Computed values

Compound, Symmetry, System, Functional, Remark, Result
zinc-blende InP, F-43m, "vacancy of In next to a vacancy of P, in its lowest form at each charge", HSE06, -, "ΔV_rel (q = -2, E_F = E_V) -29.7 Å3; relaxation volume (charge state -2, electron reservoir at the CBM) -58.1 Å3; minimum dE_f/dε over defect orientations for biaxial tensile strain in the (001) plane, q = -2, E_F at the VBM 94 meV/%; largest (most positive) strain derivative of the formation energy among defect orientations, (001) biaxial tension, charge state -2, Fermi level at the valence band maximum 170 meV/%; minimum ∂E_form/∂ε over orientations, uniaxial tension along [110] with lateral relaxation, charge state -2, Fermi level at E_v 42 meV/%; formation energy change per unit tensile strain under [110] uniaxial stress, highest value over orientations, q = -2, E_F at the valence band maximum 127 meV/%"
formation of NF⁻ and Br from the weakly bound fragment complex NFBr⁻ in the gas phase, -, -, ωB97M-V//ωB97X-D3(BJ), not checked against measurements, dissociation energy at 0 K 3.08 eV
"chlorinated rutile TiO2(110), with 2.6 terminal Cl and 2.6 bridging Cl per nm²", -, "etch step *TiCl + HCl(g) → *TiCl-Cl + H (on 1 O) (HCl splitting its H-Cl bond), 1.15 nm² cell", r2SCAN+rVV10, includes the strain of a crowded layer; sensitive to the slab's thickness, ZPVE correction to the adsorption energy before reaction 0.03 eV
F at the asymmetric 52.2° grain boundary (3 -4 0)/(2 -11 10) (Σ75) in fcc Ir, -, "lowest-energy configuration from the search, coverage 3.61 nm⁻²", r2SCAN + Landauer transport, this method missed its lab check on pure metals' clean boundaries; the solute changed the boundary's structure, increase in resistance-area product over the clean boundary 0.137 fΩ m²; AR 0.723 fΩ m²; mean electron reflection probability for incidence from the (3 -4 0) grain 59.7 %; mean electron reflection probability for incidence from the (2 -11 10) grain 59.1 %; Landauer–Büttiker conductance per unit area 0.8214 ×10¹⁵ S/m²
an adlayer of atomic O on Ru(0001), -, 1.02 nm² cell, harmonic free energies on r2SCAN+rVV10//rev-vdW-DF2, "rough, and ignores reactions; a lower bound, as no denser layer was counted", equilibrium adlayer density at 200 °C in 10 Pa O₂ 15.7 per nm²; equilibrium adlayer density at 300 °C in 10 Pa O₂ 15.7 per nm²; equilibrium adlayer density at 400 °C in 10 Pa O₂ 15.7 per nm²
cyclo[C(CCH)CHCH(O)CHCHCH]* → cyclo[C(CC)CHCH(O)CHCHCH]* + H* on Mo(111), -, -, harmonic transition-state theory on optB88-vdW//rev-vdW-DF2, the same calculation in rev-vdW-DF2 missed its lab check on barriers, "200 °C forward rate constant, log10(k/s⁻¹) 10.5; 300 °C forward rate constant, log10(k/s⁻¹) 11.0; 400 °C forward rate constant, log10(k/s⁻¹) 11.4; common logarithm of the rate constant of the back reaction in s⁻¹ per site, at 300 °C and unit coverages 4.7"
"amorphous multicomponent oxide with In, Ga and Zn cations in a mole ratio of 5:1:6", -, "In atom (bonded to 6 O at 2.08 to 2.24 Å), quenched, defect-free, sample ID 3", HSE06 on r2SCAN geometries, "such values missed their lab check, which had only other elements; a learned potential made the glass", ¹¹⁵In C_Q -90 MHz
[Ga(C₂H₃O₂)₂(H₂O)₄]+ in water, -, "octahedral, singlet, ligand bound by 2 carboxyl O; ligand, in any protonation state: acetate", ωB97M-V/SMD//B3LYP-D4 with no outer waters, -, intrinsic atomic orbital (IAO) charge of the Ga atom 1.34 e; mean intrinsic atomic orbital charge per acetate ligand -0.53 e; IAO charge per coordinated H2O (avg.) 0.18 e; IAO charge on the most positive H 0.447 e